First-principles data

* YHf2N3 (yttrium hafnium nitride) (No. 164): r2SCAN net spin moment 0.00 μB per atom
* MgCa2SrSi2O8 (No. 147): r2SCAN net spin moment 0.00 μB per atom